| formula | symmetry | functional | volume scaling exponent of the magnetic moment | hydrostatic bulk modulus [GPa] |
|---|---|---|---|---|
| RhCrAs | P-62m, no. 189 | DFT (r2SCAN) | 0.53 | 159 |
| V$_{3}$As$_{2}$O$_{9}$ | P4bm, no. 100 | r²SCAN+U+rVV10 | 0.10 | 29.1 |
| TaSnCrO$_{6}$ | P-31c, no. 163 | r²SCAN+U | 0.23 | 192 |
| Ti4Pd | I4/mmm | DFT (r2SCAN) | 2.38 | 126 |